Computed values

According to HSE06, BiCsP₂S₆ (P-1) has a calculated E_g of 3.12 eV.